{"compound": "CuAl2-type FeGe2", "system": "tin-on-germanium substitution (Sn_Ge), sublattice concentration 1/16", "method": "PET-OMat-S (machine-learned potential)", "ΔE_sub [eV]": 0.39}
{"compound": "VCo3Si5", "space_group": "I-4m2", "system": "Pt substituting for Co (next to 8 Si), 1 in 12", "method": "DFT-HSE06", "ΔE_sub [eV]": -1.08}
{"compound": "α-PbO2", "space_group": "Pbcn", "system": "bismuth-on-lead substitution (Bi_Pb), sublattice concentration 1/8", "method": "PET-OMat-S (machine-learned potential)", "ΔE_sub [eV]": -0.59}
{"compound": "AlSb", "space_group": "F-43m", "system": "boron-on-aluminum substitution (B_Al), sublattice concentration 1/27", "method": "DFT-r2SCAN", "ΔE_sub [eV]": 2.23}
{"compound": "TiTaPtAl3", "space_group": "Amm2", "system": "nickel-on-platinum substitution (Ni_Pt), sublattice concentration 1/6", "method": "r²SCAN+rVV10", "ΔE_sub [eV]": 1.23}
{"compound": "Ba3CaGe2O8", "space_group": "P-3m1", "system": "Cl substituting for O (2-fold site), 1 in 16", "method": "SOGGA11", "ΔE_sub [eV]": 2.43}
{"compound": "SrIr5Zn7", "space_group": "C2", "system": "aluminum-on-zinc substitution (Al_Zn) (next to 4 Ir and 6 Zn), sublattice concentration 1/14", "method": "DFT-HSE06", "ΔE_sub [eV]": -0.83}
{"compound": "MgZr2In5", "space_group": "Pbam", "system": "cadmium-on-indium substitution (Cd_In) (site 2 of 3), sublattice concentration 1/20", "method": "DFT-HSE06", "remark": "doubtful: it includes the strain energy of another functional's geometry", "ΔE_sub [eV]": -0.21}
{"compound": "As5P", "space_group": "Aem2", "system": "tellurium-on-phosphorus substitution (Te_P), sublattice concentration 1/6", "method": "vdW-DF-cx", "remark": "doubtful: it includes the strain energy of another functional's geometry", "ΔE_sub [eV]": 0.27}
{"compound": "MgYSc4Se8", "space_group": "R3m", "system": "sulfur-on-selenium substitution (S_Se) (next to 1 Mg and 3 Sc), sublattice concentration 1/16", "method": "SevenNet-0 (machine-learned potential)", "ΔE_sub [eV]": -0.32}
{"compound": "GeBiTe3", "space_group": "P-31m", "system": "tin-on-bismuth substitution (Sn_Bi), sublattice concentration 1/6", "method": "r²SCAN+D3(BJ)", "ΔE_sub [eV]": 0.18}
{"compound": "Mo2Se3Te", "space_group": "Pm", "system": "In substituting for Mo (next to 2 Mo, 5 Se and 1 Te), 1 in 8", "method": "HSE06+D3(BJ)", "ΔE_sub [eV]": 2.10}
{"compound": "ScZrBi", "space_group": "I4/mmm", "system": "niobium-on-zirconium substitution (Nb_Zr), sublattice concentration 1/10", "method": "r²SCAN+rVV10", "ΔE_sub [eV]": 0.49}
{"compound": "Au3CuSn4", "space_group": "P-3m1", "system": "antimony-on-tin substitution (Sb_Sn) (site 1 of 4), sublattice concentration 1/24", "method": "DFT-HSE06", "ΔE_sub [eV]": 0.18}
{"compound": "Mo5RuAgAl", "space_group": "Pmm2", "system": "tin-on-aluminum substitution (Sn_Al), sublattice concentration 1/4", "method": "DFT-r2SCAN", "ΔE_sub [eV]": 1.30}
{"compound": "In", "space_group": "I4/mmm", "system": "Li substituting for In, 1 in 32", "method": "vdW-DF-C09", "remark": "doubtful: it includes the strain energy of another functional's geometry", "ΔE_sub [eV]": -0.47}